Computed values

crystal	space group	theory	remark	energy of mixing from CsSnI3 and CsSnCl3 in the Pm-3m structure [meV/atom]
CsSnICl2	P4/mmm	PBEsol	doubtful: the cell and its end members may not have kept one structure	16.07